Computed values

DFT (LDA) run on Pt₂Ag in P2₁/m, (001) face, 8.3 Å film (remark: doubtful: it includes the strain energy of another functional's geometry) finished: E_surf = 1.93 J/m²
WC run on Ti₃Co₂Al₃ in P6̄2m, (101̄0) face, 11.6 Å film (remark: doubtful: it includes the strain energy of another functional's geometry) finished: E_surf = 2.65 J/m²
DFT (LDA) run on ZrAgAl in P6̄m2, (112̄0) face, 9.0 Å film (remark: doubtful: it includes the strain energy of another functional's geometry) finished: E_surf = 1.96 J/m²
hybrid DFT (HSE06) run on Y₂AgSe in Cmcm, (001) face, 4.1 Å film (remark: doubtful: it includes the strain energy of another functional's geometry) finished: E_surf = 1.01 J/m²
PET-OMat-S (machine-learned potential) run on PdNi₄ in C2/m, (100) face, 10.8 Å film finished: E_surf = 1.96 J/m²
HISS run on PbSbO₂I in Cmcm, (100) face, 5.7 Å film (remark: doubtful: it includes the strain energy of another functional's geometry) finished: E_surf = 0.34 J/m²
hybrid DFT (HSE06) run on AuInSb in P3m1, (112̄0) face, 8.1 Å film (remark: doubtful: it includes the strain energy of another functional's geometry) finished: E_surf = 0.55 J/m²
SevenNet-0 (machine-learned potential) run on Pt₄Si in P4/nmm, (100) face, 5.9 Å film finished: E_surf = 1.68 J/m²
MACE-MPA-0 (machine-learned potential) run on BaZn₂Sb₂ in P3̄m1, (112̄0) face, 9.1 Å film finished: E_surf = 0.39 J/m²
HSE12s run on Ti in R3̄m, (112̄0) face, 7.2 Å film (remark: doubtful: it includes the strain energy of another functional's geometry) finished: E_surf = 2.08 J/m² [measured: Ti (phase not stated): mean surface energy = 1.7 J/m² (high temperature, printed temperature unit doubtful)]
r2SCAN+rVV10 run on ZrGeO₄ in I4₁/amd, (110) face, 11.9 Å film finished: E_surf = 1.49 J/m²
DFT (r2SCAN) run on NiSi in Pmmn, (100) face, 8.8 Å film finished: E_surf = 1.63 J/m²
DFT-PBEsol run on Ti₂Cr in I4/mmm, (101) face, 8.7 Å film finished: E_surf = 2.55 J/m²
hybrid DFT (HSE06) run on CoNbGe₂ in P4/nmm, (100) face, 7.4 Å film (remark: doubtful: it includes the strain energy of another functional's geometry) finished: E_surf = 2.00 J/m²
hybrid DFT (HSE06) run on CaLaAgTe3 in P21/m, (001) surface, 9.5 Å film (remark: doubtful: it includes the strain energy of another functional's geometry) finished: E_surf = 0.21 J/m²
DFT (LDA) run on CdS in R3m, (11-20) surface, 8.2 Å film (remark: doubtful: it includes the strain energy of another functional's geometry) finished: E_surf = 0.48 J/m²
DFT-PBEsol run on Ni₃Ge in I4/mmm, (100) face, 3.6 Å film finished: E_surf = 2.16 J/m²
DFT-PBEsol run on Y₂ScIn₃Se₆ in C2/m, (010) face, 6.0 Å film finished: E_surf = 0.76 J/m²
DFT (r2SCAN) run on Ti₅In₄ in I4/mmm, (110) face, 14.3 Å film finished: E_surf = 1.69 J/m²
DFT (r2SCAN) run on Bi₂O₂S in Pnnm, (100) face, 7.6 Å film finished: E_surf = 0.53 J/m²
DFT (LDA) run on La₆In₂N in Fm3̄m, (111) face, 5.8 Å film (remark: doubtful: it includes the strain energy of another functional's geometry) finished: E_surf = 0.85 J/m²
hybrid DFT (HSE06) run on Pd2AuTe6 in P-31m, (11-20) surface, 14.2 Å film (remark: doubtful: it includes the strain energy of another functional's geometry) finished: E_surf = 0.12 J/m²
MACE-MPA-0 (machine-learned potential) run on Hf₂NiGe₂ in C2/m, (010) face, 3.9 Å film finished: E_surf = 1.81 J/m²
DFT (r2SCAN) run on PtGeS in Pca21, (110) surface, 8.3 Å film finished: E_surf = 1.46 J/m²
mBEEF run on Sc₄IrNi₂ in R3̄m, (0001) face, 14.4 Å film (remark: doubtful: it includes the strain energy of another functional's geometry) finished: E_surf = 0.99 J/m²
DFT (r2SCAN) run on Au2Ag3 in Fdd2, (100) surface, 9.7 Å film (remark: doubtful: the cells may differ in a second way, such as a distortion that only some of them made, so their differences needn't come from the stated change) finished: E_surf = 0.77 J/m²
hybrid DFT (HSE06) run on AuAgSn₂ in P2₁/m, (001) face, 14.1 Å film (remark: doubtful: it includes the strain energy of another functional's geometry) finished: E_surf = 0.41 J/m²
DFT (r2SCAN) run on CaCo₂Sn₂ in I4/mmm, (101) face, 11.7 Å film finished: E_surf = 1.27 J/m²
DFT (r2SCAN) run on Cd₂HgSe₂Te in Cm, (010) face, 8.8 Å film finished: E_surf = 0.25 J/m²
hybrid DFT (HSE06) run on Ti₈Ir₂Ga in C2/m, (110) face, 8.2 Å film (remark: doubtful: it includes the strain energy of another functional's geometry) finished: E_surf = 2.11 J/m²
DFT (LDA) run on Mg₂HfO₄ in C2/m, (110) face, 12.6 Å film (remark: doubtful: it includes the strain energy of another functional's geometry) finished: E_surf = 1.66 J/m²
hybrid DFT (HSE06) run on RhAg2Zn5 in I4/mmm, (100) surface, 5.9 Å film (remark: doubtful: it includes the strain energy of another functional's geometry) finished: E_surf = 1.12 J/m²